{"formula": "ordered Zr0.25Hf0.75O2", "sg": "#10", "case": "on the lattice of ZrTi3O8", "xc": "LDA", "average distance from each atom to its closest neighbor [angstrom]": 2.003, "average distance from the Hf site to its 6 nearest neighbors [angstrom]": 2.003}
{"formula": "B2 TiZn", "sg": "Pm-3m", "xc": "PBEsol", "cell volume per atom [Å³ per atom]": 14.9}
{"formula": "NbWZrS6", "case": "sheet", "xc": "PET-OMAD-S (machine-learned potential)", "enthalpy of formation [eV atom⁻¹]": -1.09}
{"formula": "TeSe", "sg": "P3221", "case": "+0.8% biaxial strain in the (0001) plane", "xc": "PBE+D3(BJ)", "lowest q = 0 optical phonon frequency ν_opt (minus sign if imaginary) [1/cm]": 41.25}
{"formula": "lonsdaleite (C)", "xc": "GW (G0W0@LDA)", "calculated electronic band gap [eV]": 4.71, "observed": "C (diamond, Fd-3m): band gap 5.5 eV (bulk)"}
{"formula": "CuS", "sg": "#131", "case": "-0.5% uniaxial strain along [110]", "xc": "PBE", "density of states N(E) averaged over approximately E_F ± 0.2 eV [states/eV per atom]": 0.398, "average Fermi velocity [10⁵ m/s]": 6.139, "ΔE vs. the undeformed cell [meV/atom]": 0.017, "uniaxial normal stress (compression negative) [GPa]": -0.045}
{"formula": "ZnSnO2", "sg": "#74", "xc": "SevenNet-0+D3(BJ) (machine-learned potential)", "remark": "without LO-TO splitting", "highest-frequency Γ mode without LO–TO splitting [1/cm]": 501}
{"formula": "VMnFe4", "sg": "P-6m2", "case": "+1.5% biaxial strain in the (0001) plane", "xc": "PBEsol", "remark": "doubtful: the average over energy may be far from the value at the Fermi level itself, and can even change the other way", "density of states N(E) averaged over approximately E_F ± 0.4 eV [states/eV per atom]": 1.359, "spin polarization near the Fermi level [%]": -0.57}
{"formula": "AlCoO3", "sg": "#221", "xc": "r2SCAN", "density of states N(E) averaged over approximately E_F ± 0.2 eV [states/eV per atom]": 0.250, "maximum spin magnetic moment on a single atom [μ_B]": 0.014}
{"formula": "FeCoNiPb", "sg": "#216", "xc": "PBE", "net spin moment [μB/atom]": 1.09}
{"formula": "ordered NiGe0.25Si0.75", "sg": "#6", "case": "+1% uniaxial strain along [010]", "xc": "PW91", "density of states N(E) averaged over approximately E_F ± 0.2 eV [states/eV per atom]": 0.302}
{"formula": "Pb3S2Se", "sg": "#164", "xc": "r2SCAN", "lowest q = 0 optical phonon frequency ν_opt (minus sign if imaginary) [1/cm]": 43.08}
{"formula": "Co3Ni2Si10", "sg": "#71", "case": "-3% biaxial strain in the (100) plane", "xc": "PBE", "remark": "doubtful: the k-mesh, or the interpolation on it, may be too coarse", "density of states N(E) averaged over approximately E_F ± 0.4 eV [states/eV per atom]": 0.215}
{"formula": "GaAs", "sg": "#123", "xc": "SCAN", "remark": "doubtful", "density of states N(E) averaged over approximately E_F ± 0.2 eV [states/eV per atom]": 0.440, "average Fermi velocity [10⁵ m/s]": 10.21}
{"formula": "GaBN2", "sg": "#189", "xc": "vdW-DF", "calculated electronic band gap [eV]": 2.32}
{"formula": "CoNiSi2", "sg": "#26", "case": "-2.4% biaxial strain in the (001) plane", "xc": "PBEsol", "maximum first-shell Ni–neighbour separation r_max [angstrom]": 2.740, "(001) out-of-plane strain [%]": 2.401}
{"formula": "cubic SrVO3", "sg": "Pm-3m", "case": "at 12 GPa", "xc": "PBE+U", "remark": "doubtful", "maximum spin magnetic moment on a single atom [μ_B]": 1.107}
{"formula": "AgSbBr4", "case": "sheet", "xc": "PBEsol", "CBM depth below vacuum [eV]": 4.58}
{"formula": "ZnSiSb2", "sg": "#156", "xc": "LDA", "density of states N(E) averaged over approximately E_F ± 0.2 eV [states/eV per atom]": 0.309, "average Fermi velocity [10⁵ m/s]": 3.909}
{"formula": "ReTe2", "sg": "#194", "xc": "PBEsol", "density of states N(E) averaged over approximately E_F ± 0.2 eV [states/eV per atom]": 0.872}
{"formula": "LaSO", "sg": "Cmce", "case": "+0.75% uniaxial strain along [100]", "xc": "r2SCAN", "remark": "doubtful", "hole eff. mass (directional harmonic avg.) [m₀]": 0.889}
{"formula": "MoCuCo2", "sg": "P4/mmm", "xc": "PBE", "enthalpy of formation [eV atom⁻¹]": 0.20}
{"formula": "Mg2AsI", "sg": "#160", "case": "-1.5% uniaxial strain along [11-20]", "xc": "PBE+D3(BJ)", "calculated minimum direct energy gap [eV]": 0.724}
{"formula": "CsInHf2O6", "sg": "P4/mmm", "case": "at 3 GPa", "xc": "MACE-MPA-0 (machine-learned potential)", "lowest q = 0 optical phonon frequency ν_opt (minus sign if imaginary) [1/cm]": -112.7}